DFT results

Q: What does HSE06 give for wurtzite GaN with P on 4.17% of the anion sites (stress-free, Ga48P2N46 cell) (remark: not checked against measurements)?
A: The thickness-mode electromechanical coupling coefficient kt² is 1.4 %.

Q: What does PBEsol give for Y-substituted wurtzite AlN (33.3% cation-site substitution) ((0001) film, biaxial strain ε = 0%, one quasi-random cation arrangement in an Al32Y16N48 cell) (remark: the same calculation in r2SCAN+rVV10 missed its lab check)?
A: The thickness-mode electromechanical coupling coefficient kt² is 15.7 %.

Task: estimate the HSE06 result for Gd-substituted wurtzite GaN (41.7% cation-site substitution) (fully relaxed Ga28Gd20N48 supercell, one special quasi-random structure) (remark: not checked against measurements).
Answer: thickness-mode electromechanical coupling coefficient kt² 9.6 %

Q: What does PBEsol give for Sc-substituted wurtzite GaN (16.7% cation-site substitution) ((0001) film, biaxial strain ε = -3%, one quasi-random cation arrangement in a Ga40Sc8N48 cell) (remark: not checked against measurements)?
A: The thickness-mode electromechanical coupling coefficient kt² is 0.7 %.

Q: What does HSE06 give for La-substituted wurtzite Ga0.75Sc0.25N (16.7% cation-site substitution) (fully relaxed Ga28Sc12La8N48 supercell, one special quasi-random structure) (remark: not checked against measurements)?
A: The thickness-mode electromechanical coupling coefficient kt² is 8.0 %.

Task: estimate the LDA result for Y-substituted wurtzite Al0.83Sc0.17N (12.5% cation-site substitution) (fully relaxed Al34Sc8Y6N48 supercell, one special quasi-random structure) (remark: the same calculation in r2SCAN+rVV10 missed its lab check).
Answer: thickness-mode electromechanical coupling coefficient kt² 20.0 %

Task: estimate the LDA result for wurtzite AlN with Mg on 8.33% of the cation sites and Ge on 8.33% of the cation sites (stress-free, one quasi-random Al40Mg4Ge4N48 cell) (remark: the same calculation in r2SCAN+rVV10 missed its lab check).
Answer: thickness-mode electromechanical coupling coefficient kt² 7.8 %

Q: What does r2SCAN give for wurtzite GaN in which Mg replaces 4.17% of the cations and O replaces 4.17% of the anions (fully relaxed Ga46Mg2N46O2 supercell, one special quasi-random structure) (remark: not checked against measurements)?
A: The thickness-mode electromechanical coupling coefficient kt² is 1.6 %.